Calculated properties

GGA-PBE gives a Fe-on-Al substitution (FeAl) in AlCdTi₄C₂ (P-6m2) (site fraction 1/4) a density of states within about 0.4 eV of the Fermi level of 0.674 states/eV per atom, a spin polarisation near the Fermi level of -4.40 %, a net spin moment of the cell of 2.184 μB and a largest spin moment on one atom of 2.632 μB.
SCAN predicts that a La-on-Ba substitution (LaBa) in Pt₅Ba (P6/mmm) (25% La-doped, under -1.5% (0001) epitaxial strain) has a density of states within about 0.4 eV of the Fermi level of 0.582 states/eV per atom.
GGA-PBE predicts that Sn substituting for Al (next to 4 Co and 4 Ni) in IrCo2Ni2Al5 (R3m) (5% Sn) has a density of states within about 0.4 eV of the Fermi level of 0.547 states/eV per atom, a spin polarisation near the Fermi level of -9.67 %, a net spin moment of the cell of 3.198 μB and a largest spin moment on one atom of 0.482 μB.
r²SCAN gives a Cd-on-Mg substitution (CdMg) in Ga₃Mg (P6₃/mmc) (site fraction 1/6) a density of states within about 0.4 eV of the Fermi level of 0.387 states/eV per atom.